DFT results

Crystal & Symmetry & Case & Method & Remark & Electronic density of states near the Fermi level (within about 0.2 eV) [states/eV per atom] \\
\hline
MgY$_2$Rh$_3$ (10$\bar{1}$0) surface & P$\bar{3}$m1 & film 4.0 angstroms in thickness & HISS & doubtful & 0.338 \\